Relaxed structures from a DFT study of interstitial O near the interface of amorphous Al2O3 on amorphous SiO2

They can include metastable forms and reference structures, such as a clean host or a free molecule. Learned potentials proposed many of the starting structures, and made any amorphous part.

A periodic cell (Al52O149Si35, charge -1, net moment 1 μB), relaxed in r2SCAN:
236
Lattice="11 0 0 0 11 0 0 0 24.3453" pbc="T T T"
O 2.862 6.428 0.042
Al 2.392 8.267 0.05
Al 5.298 1.06 0.151
O 0.988 1.971 0.203
Al 2.472 3.006 0.239
Si 7.09 7.387 0.267
Si 8.871 5.14 0.434
O 4.188 8.707 0.381
O 4.085 2.261 0.523
Al 5.917 4.758 0.635
O 2.33 10.232 0.629
Al 0.882 0.244 0.733
Al 10.512 2.794 0.835
O 9.434 1.514 1.156
O 7.618 4.349 1.159
O 6.029 6.512 1.193
Al 9.835 7.749 1.223
O 8.065 8.271 1.272
O 2.982 4.399 1.403
Al 3.809 10.024 1.593
O 5.101 0.212 1.746
O 9.568 6.017 1.654
O 1.84 7.834 1.7
Al 2.413 6.092 1.889
O 2.287 2.651 2.233
O 5.455 4.043 2.163
Al 4.029 3.032 2.288
O 10.858 3.507 2.426
Al 8.508 1.236 2.546
O 0.661 10.852 2.504
O 10.5 8.551 2.578
O 7.481 10.823 2.744
Al 1.286 9.117 2.81
Al 7.395 9.086 2.831
Al 5.412 6.761 2.931
Al 7.116 4.084 3.017
Al 10.333 5.13 3.015
O 5.798 8.443 2.993
O 7.126 2.246 3.147
O 1.228 5.415 3.117
O 3.685 6.411 3.187
O 3.079 9.811 3.176
Al 5.909 0.88 3.258
Al 1.312 3.501 3.536
O 4.457 1.983 3.712
O 8.742 4.347 3.728
O 9.62 1.312 3.949
O 6.375 5.62 3.943
Al 0.294 0.708 3.973
O 8.387 8.433 4.107
O 10.111 6.299 4.3
Al 10.19 8.019 4.316
O 1.511 1.865 4.389
O 2.797 3.955 4.475
O 0.984 8.509 4.474
Al 2.972 5.689 4.714
Al 3.907 10.197 4.672
O 5.58 10.792 4.667
Al 3.221 2.241 5.071
O 10.834 3.549 5.245
Al 9.413 2.456 5.284
Al 9.125 5.22 5.345
O 0.232 10.741 5.483
O 3.562 8.735 5.623
O 3.099 0.42 5.677
O 4.367 5.667 5.793
Al 6.191 5.939 5.75
Al 7.876 8.216 5.806
Al 1.862 8.295 5.94
O 7.98 6.394 6.016
O 8.418 3.666 6.111
O 1.959 6.554 6.099
O 7.967 10.048 6.144
Al 6.487 0.028 6.219
O 6.089 7.721 6.193
O 9.828 8.335 6.199
Al 9.68 10.454 6.43
Al 1.611 0.118 6.556
O 9.605 1.306 6.629
O 6.582 1.661 6.627
O 3.57 2.906 6.749
O 10.295 5.526 6.733
Al 4.711 8.508 6.919
Al 10.97 3.966 6.958
O 6.092 4.592 7.024
Al 7.12 3.175 7.152
Al 4.327 4.547 7.252
O 5.58 9.994 7.261
O 1.679 9.477 7.35
O 1.548 4.219 7.633
Al 9.822 6.962 7.603
O 1.281 1.431 7.68
Al 1.83 5.943 7.804
Al 2.502 2.791 8.239
O 10.058 10.547 8.175
Al 10.519 1.345 8.286
O 10.154 3.14 8.339
O 3.531 5.896 8.315
O 0.47 6.976 8.455
O 8.759 8.144 8.533
O 3.99 8.76 8.558
O 8.713 5.717 8.753
O 7.375 3.306 8.959
O 4.249 3.668 9.01
Al 2.407 9.377 9.009
Al 5.684 9.631 9.002
Al 8.902 9.743 9.219
Al 8.998 4.068 9.316
O 7.292 10.419 9.329
Al 7.738 7.014 9.406
O 6.217 7.941 9.631
O 5.026 0.146 9.717
Al 5.846 3.677 9.83
O 1.925 2.723 9.93
O 2.399 10.849 9.978
Al 3.723 5.332 10.101
O 10.817 1.062 10.158
O 1.754 5.442 10.161
Al 0.683 6.871 10.225
O 1.889 8.207 10.315
O 5.637 5.315 10.396
Al 6.645 0.674 10.511
Al 1.56 1.239 10.806
O 9.51 9.889 10.823
O 8.274 1.245 10.93
O 9.78 4.158 10.877
O 5.907 2.43 11.106
O 7.786 6.765 11.141
O 3.999 6.863 11.122
Al 4.002 10.83 11.107
Si 9.639 0.438 11.187
Al 5.858 6.987 11.221
O 10.334 7.26 11.183
Al 1.521 3.96 11.267
Si 2.929 7.979 11.62
O 3.32 4.15 11.687
O 3.689 9.321 11.88
O 5.798 10.932 11.939
O 3.071 0.981 12.073
Si 9.065 7.087 12.14
O 0.939 2.373 12.188
O 7.588 4.001 12.235
Si 9.173 4.299 12.374
Si 6.43 2.982 12.599
O 0.902 4.957 12.598
O 10.182 0.629 12.7
O 2.002 7.381 12.783
O 6.022 7.784 12.788
O 9.266 5.76 13.04
O 8.598 8.263 13.144
Si 10.779 2.015 13.305
O 5.307 3.884 13.34
Si 3.699 4.033 13.281
O 9.724 3.203 13.396
Si 6.091 0.258 13.496
O 6.85 1.708 13.51
Si 1.635 5.987 13.567
Si 3.236 1.109 13.705
Si 7.099 8.43 13.791
O 3.112 2.694 14.009
O 3.064 5.312 14.051
O 6.908 10.035 14.114
O 4.652 0.503 14.19
O 2.128 0.216 14.457
O 0.149 1.752 14.847
O 0.669 6.413 14.77
O 7.056 7.741 15.253
Si 1.058 0.653 15.597
O 0.238 10.398 16.15
Si 10.976 6.538 16.206
O 9.788 5.457 16.443
O 10.34 8.014 16.427
O 1.83 1.343 16.809
Si 6.857 7.857 16.846
O 5.38 7.304 17.211
O 1.133 6.303 17.296
O 7.075 9.434 17.3
Si 10.682 9.358 17.258
O 8.147 1.203 17.597
O 7.783 6.744 17.568
O 1.723 3.768 17.674
Si 8.834 5.539 17.763
O 3.189 8.347 17.896
O 8.186 4.033 17.956
O 9.432 9.989 18.039
Si 1.872 2.24 18.132
Si 7.952 10.605 18.073
Si 1.854 5.26 18.276
O 3.41 5.722 18.3
Si 4.211 7.146 18.286
O 0.706 9.003 18.438
Si 8.004 2.535 18.593
O 3.306 2.015 18.851
O 9.746 6.09 18.99
Si 2.202 9.006 18.989
O 0.75 1.726 19.205
O 6.515 2.297 19.224
O 2.624 10.523 19.24
O 7.282 10.781 19.548
O 1.089 5.228 19.71
O 9.049 2.439 19.847
O 4.742 7.336 19.819
Si 3.327 0.793 19.921
O 4.831 0.403 20.215
Si 6.33 0.963 20.155
Si 10.653 5.745 20.294
O 2.347 8.117 20.332
Si 0.799 1.43 20.825
O 9.672 4.721 21.066
Si 3.684 7.526 21.053
O 2.384 1.228 21.184
Si 9.573 3.145 21.231
O 10.947 0.164 21.321
O 10.99 6.839 21.392
O 0.091 2.678 21.551
O 6.625 1.351 21.66
O 3.415 6.148 21.822
O 4.3 8.621 22.068
O 9.929 8.991 22.094
O 8.576 2.808 22.447
Si 0.015 7.894 22.61
Si 10.091 10.519 22.562
O 8.64 0.2 22.742
Si 7.701 1.503 22.844
O 1.518 8.387 22.914
O 2.492 4.042 23.186
Si 3.427 5.344 23.24
Si 5.037 9.163 23.376
O 5.095 10.74 23.4
O 6.451 8.369 23.536
O 4.97 4.932 23.584
O 8.001 6.233 23.898
O 10.475 7.378 24.042
O 10.804 10.497 23.989
O 6.859 1.737 24.193
O 9.977 4.166 24.227

A periodic cell (Al52O149Si35), relaxed in r2SCAN:
236
Lattice="11 0 0 0 11 0 0 0 24.3453" pbc="T T T"
Al 5.437 0.989 0.016
O 3.654 1.246 0.134
Al 2.529 2.57 0.104
Al 2.142 8.829 0.066
O 3.891 9.256 0.194
O 0.882 1.953 0.256
Si 7.03 7.392 0.306
O 2.96 6.047 0.36
Si 8.915 5.249 0.457
Al 6.088 4.696 0.609
Al 10.499 2.919 0.77
O 1.791 10.405 0.82
Al 0.218 0.374 0.908
Al 9.836 7.858 1.157
O 8.05 8.331 1.211
O 9.621 1.474 1.254
O 7.754 4.38 1.259
O 6.055 6.457 1.252
Al 3.525 10.771 1.341
O 1.867 8.046 1.642
O 5.218 0.363 1.71
O 9.599 6.126 1.675
O 2.764 3.294 1.751
Al 2.434 6.447 1.958
O 5.491 4.1 2.145
O 10.946 3.606 2.343
O 10.539 8.635 2.501
Al 8.576 1.285 2.637
O 0.39 0.028 2.689
Al 1.286 9.42 2.72
Al 4.132 3.383 2.842
Al 7.454 9.129 2.823
O 7.565 10.868 2.772
Al 10.39 5.217 3.003
O 1.337 5.485 2.981
Al 5.499 6.779 2.963
O 5.905 8.431 3.038
O 3.049 10.209 3.018
O 7.176 2.317 3.126
Al 1.569 3.63 3.075
Al 7.232 4.145 3.058
Al 5.979 0.918 3.226
O 3.741 6.505 3.201
O 8.856 4.462 3.737
O 4.52 2.001 3.821
O 6.401 5.59 3.994
Al 0.289 1.002 4.111
O 9.567 1.455 4.083
O 1.663 2.1 4.052
O 8.471 8.443 4.069
O 3.083 4.065 4.185
O 10.279 6.352 4.329
Al 10.273 8.096 4.261
O 1.042 8.684 4.397
Al 3.895 10.339 4.553
O 5.602 10.837 4.637
Al 3.07 5.795 4.736
Al 3.204 2.267 5.089
Al 9.196 5.268 5.359
Al 9.366 2.412 5.543
O 10.877 3.285 5.518
O 3.596 8.847 5.502
O 3.033 0.51 5.637
O 0.256 10.958 5.568
O 4.41 5.731 5.829
Al 6.253 5.981 5.802
Al 7.931 8.266 5.768
Al 1.903 8.386 5.865
O 8.054 6.455 6.022
O 2.005 6.627 6.047
O 8.38 3.744 6.116
O 8.002 10.075 6.11
Al 6.529 0.08 6.187
O 6.131 7.772 6.151
O 9.903 8.407 6.179
Al 9.717 10.437 6.5
O 6.587 1.732 6.559
Al 1.639 0.153 6.651
O 3.494 3.04 6.684
O 10.354 5.529 6.736
O 9.458 1.25 6.846
Al 4.746 8.611 6.82
Al 10.982 3.96 7.096
O 6.105 4.659 7.075
Al 7.108 3.222 7.185
O 5.622 10.062 7.242
Al 4.341 4.606 7.297
O 1.736 9.49 7.326
Al 9.848 6.97 7.608
O 1.303 1.476 7.748
O 1.558 4.285 7.715
Al 1.845 6.007 7.784
O 10.175 10.48 8.235
Al 2.52 2.852 8.29
O 3.526 5.91 8.348
Al 10.528 1.327 8.386
O 10.148 3.134 8.434
O 0.492 7.002 8.466
O 8.79 8.144 8.534
O 4.029 8.767 8.474
O 8.737 5.712 8.762
O 7.358 3.316 8.986
O 4.25 3.631 8.976
Al 2.459 9.375 9.004
Al 5.735 9.623 8.977
Al 8.961 9.729 9.262
O 7.347 10.411 9.321
Al 8.982 4.07 9.384
Al 7.77 7.019 9.423
O 6.244 7.939 9.636
O 5.073 0.121 9.717
Al 5.822 3.661 9.863
O 1.927 2.747 9.97
O 2.443 10.86 9.956
O 10.846 1.039 10.22
Al 3.699 5.366 10.157
O 1.76 5.469 10.234
Al 0.694 6.894 10.251
O 1.917 8.223 10.311
O 5.609 5.303 10.412
Al 6.683 0.651 10.524
Al 1.599 1.243 10.831
O 8.303 1.244 10.943
O 9.791 4.17 10.927
O 9.517 9.881 10.884
O 5.916 2.411 11.127
O 4.019 6.897 11.13
Al 4.041 10.832 11.108
Si 9.656 0.43 11.248
O 7.795 6.755 11.158
Al 5.874 6.983 11.237
O 10.333 7.264 11.205
Al 1.519 3.967 11.315
Si 2.941 7.999 11.638
O 3.336 4.158 11.705
O 3.688 9.344 11.905
O 5.827 10.91 11.948
O 3.103 0.999 12.052
O 0.951 2.367 12.222
Si 9.067 7.085 12.175
O 7.6 3.982 12.259
Si 9.181 4.297 12.424
Si 6.445 2.958 12.623
O 0.916 4.941 12.664
O 10.182 0.637 12.762
O 2.008 7.375 12.778
O 6.021 7.753 12.818
O 9.27 5.761 13.077
O 8.582 8.242 13.193
Si 3.719 4.026 13.3
Si 10.798 2.023 13.35
O 9.737 3.206 13.444
O 5.323 3.86 13.361
Si 6.094 0.234 13.514
O 6.863 1.679 13.528
Si 1.671 5.989 13.594
Si 3.235 1.103 13.692
Si 7.079 8.399 13.843
O 3.115 2.685 14.014
O 3.106 5.319 14.065
O 4.644 0.491 14.182
O 6.886 10.007 14.152
O 2.103 0.188 14.384
O 0.739 6.442 14.807
O 0.193 1.772 14.889
O 7.003 7.72 15.314
Si 1.072 0.604 15.569
O 0.185 10.385 16.107
Si 0.043 6.491 16.242
O 9.835 5.426 16.424
O 10.432 7.965 16.516
O 1.933 1.199 16.779
Si 6.871 7.793 16.921
O 1.174 6.144 17.329
Si 10.715 9.359 17.27
O 5.445 7.16 17.369
O 7.075 9.369 17.393
O 8.208 1.133 17.584
O 7.87 6.71 17.589
Si 8.894 5.48 17.749
O 1.607 3.572 17.754
O 8.256 3.972 17.904
O 3.152 8.049 17.9
Si 1.865 2.036 18.14
O 9.45 9.919 18.083
Si 7.977 10.557 18.115
Si 1.871 5.072 18.293
O 3.453 5.453 18.279
Si 4.21 6.902 18.346
O 0.805 9.133 18.423
Si 8.059 2.486 18.543
O 3.281 1.913 18.917
Si 2.287 8.906 18.946
O 9.801 5.959 19.012
O 0.763 1.335 19.139
O 6.543 2.292 19.117
O 3.004 10.322 19.119
O 7.319 10.812 19.592
O 9.084 2.385 19.828
O 1.16 5.131 19.758
Si 3.41 0.644 19.923
O 4.612 7.085 19.925
Si 6.392 1.042 20.155
Si 10.707 5.622 20.311
O 2.276 8.086 20.348
O 4.913 0.486 20.372
Si 0.811 1.193 20.778
O 9.753 4.6 21.127
Si 3.572 7.482 21.116
O 2.362 0.868 21.159
Si 9.731 3.01 21.195
O 0.3 2.611 21.34
O 0.045 6.73 21.404
O 10.831 0.119 21.456
O 6.763 1.653 21.578
O 3.205 6.207 22.05
O 4.241 8.662 21.995
O 9.864 8.858 22.036
O 8.978 2.499 22.532
Si 10.98 7.811 22.576
Si 9.903 10.371 22.569
O 8.413 10.97 22.645
Si 7.772 1.444 22.796
O 1.446 8.412 22.921
O 5.532 10.714 23.194
O 2.696 3.825 23.28
Si 4.981 9.247 23.285
Si 3.348 5.267 23.351
O 5.043 5.089 23.478
O 5.621 3.655 23.605
O 6.19 8.211 23.611
O 7.936 6.234 23.924
O 10.444 7.295 24.01
O 10.458 10.332 24.085
O 7.001 1.722 24.189
O 9.981 4.275 24.183

A periodic cell (Al52O149Si35, charge -1, net moment 1 μB), relaxed in r2SCAN:
236
Lattice="11 0 0 0 11 0 0 0 24.3453" pbc="T T T"
O 3.453 1.102 0.147
Al 5.365 1.145 0.126
Al 2.506 2.565 0.098
Al 2.134 8.717 0.082
O 0.828 1.98 0.228
O 3.858 9.22 0.169
Si 6.983 7.495 0.268
O 2.99 6.068 0.401
Si 8.756 5.255 0.491
Al 5.881 4.317 0.664
Al 10.45 2.927 0.786
O 1.678 10.279 0.849
Al 0.179 0.379 0.863
O 5.137 2.771 0.911
Al 9.793 7.826 1.157
O 8.049 8.418 1.185
O 9.575 1.48 1.262
O 7.56 4.428 1.292
O 5.982 6.819 1.335
Al 3.457 10.713 1.3
O 5.162 0.231 1.723
O 2.672 3.335 1.743
O 9.493 6.114 1.693
O 1.836 8.004 1.678
Al 2.43 6.423 1.995
Al 4.273 3.198 2.419
O 10.912 3.601 2.354
O 5.34 4.626 2.416
O 10.482 8.631 2.492
Al 8.516 1.319 2.626
O 0.307 0.037 2.665
Al 1.237 9.435 2.665
Al 7.479 9.137 2.784
O 7.516 10.883 2.791
O 1.251 5.505 2.94
Al 10.382 5.228 2.988
Al 5.425 6.458 2.986
O 2.983 10.215 3.009
O 7.094 2.368 3.091
Al 1.565 3.657 3.097
O 5.921 8.26 3.052
Al 5.913 0.912 3.183
Al 7.211 4.207 3.153
O 3.666 6.562 3.313
O 4.484 2.053 3.733
O 8.865 4.438 3.758
O 1.633 2.076 4
Al 0.235 1.035 4.071
O 9.492 1.467 4.09
O 8.419 8.463 4.082
O 6.554 5.647 4.176
O 2.911 4.098 4.304
O 10.207 6.384 4.317
Al 10.247 8.128 4.25
O 0.997 8.718 4.386
Al 3.814 10.416 4.532
O 5.553 10.838 4.614
Al 3.055 5.782 4.804
Al 3.172 2.388 5.018
Al 9.158 5.309 5.359
Al 9.335 2.428 5.547
O 10.877 3.224 5.542
O 3.567 8.913 5.488
O 0.22 0.008 5.555
O 3.017 0.595 5.622
Al 7.937 8.323 5.797
Al 1.879 8.424 5.838
O 4.426 5.752 5.875
Al 6.264 6.032 5.913
O 8.36 3.781 6.13
O 1.999 6.674 6.075
O 7.973 10.125 6.11
Al 6.492 0.119 6.161
O 8.11 6.53 6.189
O 6.13 7.828 6.153
O 9.881 8.47 6.164
O 6.559 1.774 6.532
Al 9.701 10.471 6.488
Al 1.62 0.209 6.612
O 3.509 3.05 6.706
O 10.362 5.517 6.71
Al 4.722 8.672 6.789
O 9.412 1.275 6.868
Al 10.979 3.95 7.087
Al 7.096 3.242 7.201
O 6.108 4.701 7.169
O 5.601 10.111 7.24
Al 4.329 4.615 7.321
O 1.719 9.539 7.304
Al 9.769 6.938 7.572
O 1.546 4.298 7.718
O 1.282 1.492 7.757
Al 1.813 6.026 7.778
O 10.155 10.496 8.23
Al 2.505 2.861 8.28
Al 10.509 1.339 8.382
O 10.145 3.147 8.447
O 3.491 5.915 8.369
O 0.439 6.997 8.458
O 8.768 8.146 8.534
O 4.015 8.787 8.455
O 8.729 5.708 8.787
O 7.356 3.302 9.006
O 4.235 3.649 9.011
Al 2.437 9.395 8.974
Al 5.721 9.63 8.966
Al 8.951 9.732 9.251
O 7.333 10.409 9.326
Al 8.979 4.066 9.399
Al 7.758 7.023 9.432
O 6.227 7.942 9.639
O 5.062 0.125 9.719
Al 5.817 3.668 9.874
O 1.911 2.759 9.97
O 2.429 10.865 9.955
O 10.83 1.045 10.222
Al 3.679 5.358 10.156
Al 0.664 6.902 10.231
O 1.729 5.477 10.257
O 1.898 8.23 10.286
O 5.604 5.305 10.434
Al 6.67 0.647 10.528
Al 1.585 1.252 10.821
O 9.783 4.161 10.947
O 9.509 9.879 10.875
O 8.288 1.238 10.954
O 5.909 2.41 11.135
O 4 6.899 11.121
Al 4.021 10.829 11.098
Si 9.645 0.426 11.245
O 7.782 6.759 11.166
Al 5.854 6.984 11.237
O 10.323 7.265 11.219
Al 1.498 3.972 11.321
Si 2.916 7.999 11.615
O 3.319 4.158 11.709
O 3.663 9.343 11.896
O 5.815 10.901 11.95
O 3.102 1.011 12.039
O 0.938 2.358 12.227
Si 9.055 7.083 12.181
O 7.594 3.974 12.286
Si 9.175 4.292 12.443
Si 6.435 2.948 12.632
O 0.909 4.925 12.694
O 10.165 0.629 12.763
O 1.992 7.371 12.761
O 6.003 7.748 12.823
O 9.258 5.761 13.088
O 8.567 8.243 13.196
Si 3.707 4.023 13.301
Si 10.788 2.01 13.357
O 5.31 3.847 13.368
Si 6.077 0.224 13.515
O 6.85 1.667 13.536
O 9.734 3.2 13.463
Si 1.672 5.991 13.595
Si 3.221 1.103 13.678
Si 7.064 8.389 13.848
O 3.097 2.683 14.013
O 3.111 5.325 14.063
O 4.626 0.489 14.181
O 6.86 9.995 14.163
O 2.083 0.173 14.342
O 0.766 6.455 14.823
O 0.177 1.741 14.896
O 7.004 7.696 15.311
Si 1.087 0.586 15.56
O 0.232 10.367 16.144
Si 0.087 6.477 16.267
O 9.884 5.405 16.435
O 10.474 7.947 16.55
O 2.001 1.205 16.718
Si 6.898 7.761 16.922
O 1.221 6.116 17.343
Si 10.758 9.34 17.308
O 5.48 7.123 17.379
O 7.116 9.337 17.382
O 8.233 1.099 17.542
O 7.912 6.683 17.574
O 1.668 3.551 17.745
Si 8.929 5.449 17.752
O 8.281 3.942 17.865
O 3.178 7.995 17.898
Si 1.917 2.007 18.102
O 9.482 9.9 18.102
Si 8.005 10.534 18.105
Si 1.911 5.044 18.317
O 3.494 5.424 18.325
Si 4.253 6.875 18.376
Si 8.082 2.454 18.503
O 0.843 9.101 18.461
O 3.318 1.859 18.893
O 9.817 5.908 19.033
Si 2.332 8.848 18.965
O 0.796 1.283 19.053
O 6.558 2.27 19.056
O 3.074 10.259 19.09
O 7.331 10.806 19.565
O 9.109 2.344 19.778
O 1.174 5.08 19.764
Si 3.44 0.588 19.901
O 4.681 7.095 19.935
Si 6.41 1.043 20.127
Si 10.723 5.558 20.337
O 4.941 0.474 20.363
O 2.331 8.018 20.356
Si 0.817 1.12 20.695
O 2.355 0.783 21.103
O 9.77 4.517 21.13
Si 9.763 2.924 21.166
Si 3.655 7.481 21.157
O 10.786 0.054 21.295
O 0.34 2.546 21.264
O 0.059 6.649 21.442
O 6.794 1.7 21.524
O 4.27 8.749 21.949
O 9.9 8.797 22
O 3.381 6.217 22.116
O 9.053 2.345 22.49
Si 9.88 10.336 22.456
O 8.353 10.855 22.461
Si 0.009 7.77 22.584
Si 7.78 1.344 22.744
O 1.476 8.369 22.898
O 5.413 10.859 23.23
O 2.859 3.84 23.324
Si 4.961 9.358 23.269
Si 3.578 5.279 23.446
O 6.237 8.377 23.548
O 5.19 5.102 23.668
O 7.913 6.329 23.95
O 10.483 7.312 24.039
O 10.423 10.439 23.959
O 7.065 1.644 24.131
O 9.782 4.238 24.221

A periodic cell (Al52O149Si35, charge -2), relaxed in r2SCAN:
236
Lattice="11 0 0 0 11 0 0 0 24.3453" pbc="T T T"
O 3.418 1.079 0.145
Al 2.113 8.738 0.055
O 3.839 9.251 0.138
Al 5.252 1.128 0.174
Al 2.505 2.579 0.164
Al 6.211 3.741 0.217
O 0.824 1.98 0.291
Si 6.943 7.388 0.342
O 3.169 5.98 0.42
Si 8.76 5.215 0.486
Al 10.443 2.925 0.846
Al 0.173 0.384 0.925
O 1.66 10.271 0.871
O 5.122 2.708 1.06
O 7.595 4.295 1.224
Al 9.723 7.806 1.181
O 9.518 1.491 1.275
O 5.98 6.627 1.31
O 7.994 8.356 1.253
Al 3.435 10.685 1.338
O 1.879 7.966 1.622
O 5.14 0.197 1.735
O 9.495 6.073 1.682
O 2.71 3.36 1.778
Al 2.508 6.392 1.97
O 10.924 3.571 2.401
Al 4.319 3.311 2.512
O 10.522 8.589 2.467
O 0.293 0.015 2.697
Al 8.505 1.269 2.684
O 5.427 4.599 2.741
Al 1.237 9.386 2.656
O 7.481 10.853 2.785
O 1.261 5.501 2.893
Al 7.335 9.083 2.872
Al 10.393 5.217 2.989
Al 5.52 6.565 3.012
O 2.973 10.179 3.022
O 7.109 2.335 3.116
Al 1.581 3.654 3.115
Al 5.896 0.924 3.196
Al 7.161 4.217 3.157
O 3.691 6.553 3.307
O 5.886 8.288 3.314
O 4.465 2.041 3.743
O 8.874 4.391 3.739
O 1.654 2.047 3.983
Al 0.247 1.03 4.106
O 9.493 1.415 4.124
O 8.469 8.519 4.104
Al 10.247 8.136 4.239
O 2.884 4.087 4.345
O 6.755 5.758 4.266
O 10.175 6.389 4.293
O 1.006 8.697 4.378
Al 3.854 10.364 4.527
O 5.554 10.887 4.652
Al 3.11 5.776 4.78
Al 3.178 2.35 5.015
Al 9.085 5.335 5.31
O 3.577 8.887 5.511
O 3.024 0.556 5.618
Al 9.33 2.406 5.556
O 10.915 3.107 5.569
O 0.232 10.987 5.578
Al 7.917 8.334 5.789
Al 1.886 8.402 5.828
O 4.462 5.711 5.87
Al 6.279 6.042 5.948
O 2.025 6.652 6.048
O 8.38 3.78 6.141
Al 6.489 0.129 6.181
O 9.918 8.483 6.177
O 7.964 10.116 6.16
O 8.178 6.577 6.283
O 6.156 7.803 6.311
Al 9.709 10.441 6.496
Al 1.639 0.18 6.615
O 6.57 1.776 6.585
O 10.372 5.488 6.648
O 3.519 3.018 6.721
Al 4.726 8.669 6.811
O 9.402 1.251 6.885
Al 10.969 3.93 7.062
Al 7.12 3.247 7.218
O 6.128 4.703 7.218
Al 4.343 4.588 7.312
O 1.731 9.509 7.311
O 5.577 10.13 7.255
Al 9.758 6.924 7.5
O 1.535 4.27 7.717
Al 1.813 5.995 7.722
O 1.303 1.45 7.78
O 10.172 10.481 8.245
Al 2.497 2.84 8.273
Al 10.517 1.318 8.371
O 10.164 3.125 8.45
O 3.481 5.888 8.351
O 0.448 6.953 8.424
O 4.03 8.774 8.489
O 8.816 8.118 8.561
O 8.753 5.669 8.795
O 7.38 3.278 9.028
O 4.238 3.643 9.029
Al 2.443 9.377 8.972
Al 5.734 9.616 8.965
Al 8.966 9.708 9.252
O 7.346 10.389 9.337
Al 9.005 4.04 9.407
Al 7.786 6.994 9.414
O 6.254 7.922 9.636
O 5.074 0.114 9.728
Al 5.832 3.654 9.867
O 1.921 2.737 9.981
O 2.435 10.841 9.972
Al 3.684 5.328 10.129
O 10.833 1.03 10.233
Al 0.668 6.869 10.188
O 1.738 5.451 10.277
O 1.896 8.206 10.273
O 5.618 5.284 10.438
Al 6.679 0.63 10.524
Al 1.587 1.228 10.821
O 9.515 9.858 10.883
O 8.29 1.219 10.975
O 9.812 4.122 10.962
O 5.92 2.401 11.141
O 4.01 6.875 11.092
Al 4.024 10.807 11.095
Si 9.649 0.405 11.248
O 7.803 6.727 11.156
Al 5.866 6.966 11.203
O 10.354 7.232 11.217
Al 1.509 3.949 11.327
Si 2.926 7.972 11.587
O 3.331 4.13 11.72
O 3.673 9.315 11.885
O 5.822 10.89 11.954
O 3.114 0.98 12.06
O 0.953 2.323 12.248
Si 9.075 7.053 12.163
O 7.618 3.957 12.303
Si 9.2 4.267 12.453
Si 6.451 2.936 12.631
O 0.929 4.887 12.716
O 10.164 0.601 12.771
O 2.022 7.347 12.751
O 6.012 7.752 12.78
O 9.282 5.741 13.088
O 8.586 8.217 13.179
Si 3.725 4.004 13.303
Si 10.795 1.974 13.366
O 5.329 3.833 13.378
Si 6.098 0.214 13.512
O 6.865 1.658 13.542
O 9.755 3.178 13.484
Si 1.7 5.974 13.582
Si 3.248 1.085 13.693
Si 7.076 8.38 13.802
O 3.123 2.665 14.03
O 3.132 5.307 14.071
O 6.893 9.983 14.146
O 4.654 0.471 14.197
O 2.126 0.164 14.399
O 0.794 6.474 14.799
O 0.16 1.68 14.91
O 6.978 7.674 15.259
Si 1.118 0.583 15.599
Si 0.107 6.486 16.233
O 0.341 10.341 16.242
O 9.914 5.399 16.38
O 10.469 7.946 16.521
O 1.989 1.287 16.742
Si 6.899 7.763 16.864
O 1.248 6.152 17.311
O 7.156 9.341 17.302
Si 10.787 9.293 17.347
O 5.483 7.159 17.366
O 8.287 1.093 17.49
O 7.907 6.672 17.496
Si 8.937 5.455 17.678
O 1.648 3.611 17.812
O 8.273 3.952 17.781
O 3.218 8.056 17.958
Si 8.035 10.528 18.044
Si 1.888 2.061 18.137
O 9.505 9.889 18.107
Si 1.917 5.116 18.336
O 3.504 5.475 18.349
Si 8.078 2.463 18.419
Si 4.287 6.917 18.403
O 0.797 8.937 18.542
O 3.289 1.889 18.925
O 6.53 2.236 18.904
O 9.822 5.953 18.944
Si 2.308 8.815 19.047
O 0.764 1.335 19.084
O 2.89 10.299 19.154
O 7.316 10.794 19.484
O 9.078 2.421 19.716
O 1.172 5.219 19.774
Si 3.371 0.61 19.927
O 4.768 7.107 19.948
Si 6.354 1.019 19.985
O 4.904 0.414 20.262
Si 10.698 5.69 20.291
O 2.412 7.966 20.416
Si 0.775 1.208 20.733
O 2.318 0.872 21.147
Si 9.722 3.051 21.089
O 9.741 4.638 21.058
O 0.286 2.652 21.247
Si 3.764 7.465 21.206
O 10.715 0.178 21.346
O 6.72 1.714 21.362
O 10.948 6.822 21.369
O 4.343 8.782 21.955
O 9.804 8.929 22.031
O 3.548 6.201 22.173
O 8.913 2.548 22.38
Si 9.821 10.456 22.523
O 8.31 0.051 22.594
Si 7.68 1.528 22.615
Si 10.926 7.882 22.584
O 1.417 8.446 22.869
O 2.875 3.796 23.329
Si 5.02 9.345 23.317
O 5.526 10.853 23.308
O 5.313 4.785 23.542
Si 3.727 5.171 23.472
O 6.24 8.32 23.601
O 6.816 2.084 23.881
O 7.947 6.303 23.944
O 10.437 7.391 24.03
O 10.412 10.501 23.992
O 9.831 4.223 24.22
